First-principles data

Q: What does DFT-HSE06 give for Bi_C in 4H-SiC (4H, hexagonal C site, charge state +1) (remark: from a small supercell, whose images affect the defect strongly)?
A: The radial distance R of the 3 nearest Si atoms from Bi is 2.32 Å, the Bi–Si bond-stretching stiffness for each of the 3 Si atoms closest to Bi is 19.3 eV/Å², the d(Bi–Si) for the 4th nearest Si atom is 2.34 Å and the bond-stretching force constant k between Bi and its 4th closest Si atom is 17.6 eV/Å².